[r²SCAN+D3(BJ)] Nb3Te2 (space group I4/mmm): D(E) averaged from about 0.2 eV below to about 0.2 eV above E_F = 0.468 states/eV per atom
[LDA] cubic Ca2PdCu intermetallic (space group Fm-3m, #225): D(E) averaged from about 0.2 eV below to about 0.2 eV above E_F = 0.480 states/eV per atom, Fermi-surface average of v_F = 6.510 10⁵ m/s
[r²SCAN-L] tetragonal BaAg2Pb2 intermetallic (space group I4/mmm, #139): D(E) averaged from about 0.2 eV below to about 0.2 eV above E_F = 0.396 states/eV per atom
[HSE06] tetragonal LaCoAl5 intermetallic (space group P4/mmm, #123), at 6 gigapascals: D(E) averaged from about 0.2 eV below to about 0.2 eV above E_F = 0.205 states/eV per atom
[BLYP+U] hexagonal plutonium chloride (PuCl3) (space group P6_3/m, #176), (0001) biaxial strain, ε_∥ = +4.5%, ε_⊥ = 0 (remark: doubtful): D(E) averaged from about 0.2 eV below to about 0.2 eV above E_F = 1.149 states/eV per atom, electron spin polarization in an energy window around E_F = 100 %
[r²SCAN+SOC] orthorhombic TiCrRu5Ir intermetallic (space group Amm2, #38), at 8 gigapascals: D(E) averaged from about 0.2 eV below to about 0.2 eV above E_F = 0.952 states/eV per atom
[HSE06] cubic HfAuCu4 intermetallic (space group F-43m, #216), +1% isotropic strain within the (001) plane: D(E) averaged from about 0.2 eV below to about 0.2 eV above E_F = 0.388 states/eV per atom, E_strain = 2.160 meV/atom, half-trace of the in-plane stress tensor (compression negative) = 2.474 GPa
[WC] Mg4PdTl (space group I422): D(E) averaged from about 0.2 eV below to about 0.2 eV above E_F = 0.363 states/eV per atom
[LDA+U] tetragonal SnNI (space group P4/nmm, #129): D(E) averaged from about 0.2 eV below to about 0.2 eV above E_F = 0.605 states/eV per atom
[r²SCAN+SOC] tetragonal ScPt8 intermetallic (space group I4/mmm, #139): D(E) averaged from about 0.2 eV below to about 0.2 eV above E_F = 0.932 states/eV per atom
[rVV10] HfNb2Se6 (space group P-31m): D(E) averaged from about 0.2 eV below to about 0.2 eV above E_F = 0.574 states/eV per atom, Voigt–Reuss–Hill shear modulus = 25.47 GPa, E_Hill = 63.19 GPa, elastic tensor component C11 = 113.7 GPa, elastic tensor component C12 = 27.06 GPa, elastic tensor component C13 = 15.12 GPa
[LDA] Mo2Ge3 (space group I4/mmm): D(E) averaged from about 0.2 eV below to about 0.2 eV above E_F = 0.594 states/eV per atom